Task: estimate the HISS result for BaYPd2Ga2(11-20) (space group P-3m1, trigonal) (film 6.8 angstroms in thickness).
Answer: density of states within about 0.2 eV of the Fermi level 0.691 states/eV per atom

Task: estimate the PBEsol result for a neutral Si-on-Ge antisite (site 8 of 9) in SnGe9Si2 (space group Cm) (36-atom cell, from the pure elements).
Answer: defect formation energy 0.05 eV